DFT results

PET-OMat-S (machine-learned potential) predicts that Zn2NCl (space group P3m1, no. 156) has a C44 of 3.81 GPa and a ν_VRH of 0.332.